First-principles data

Compound  Space group  System  Functional  Remark  Result
amorphous In-Zn mixed oxide with a molar In-to-Zn ratio of 2:1  -  O atom (bonded to 2 In and 2 Zn at 2.01 to 2.42 Å), quenched sample no. 8, free of defects  r2SCAN with semicore states  such values missed their lab check; a learned potential made the glass  C_Q(¹⁷O) -2.48 MHz
Cu  Fm-3m  brittle cleavage along a (100) sheet of In solutes occupying Cu lattice sites, In areal density 3.92 nm⁻², i.e. 1 per 4 in-plane primitive cells, uncharged cell, interlayer spacing 1.79 Å at the cut  PBEsol on rescaled r2SCAN geometries  the same calculation in r2SCAN missed its lab check  relaxed ΔW_sep per In atom (bulk-to-surface E_seg, negative if embrittling) -1.21 eV; relative change in relaxed work of separation with respect to the pure crystal -20.9 %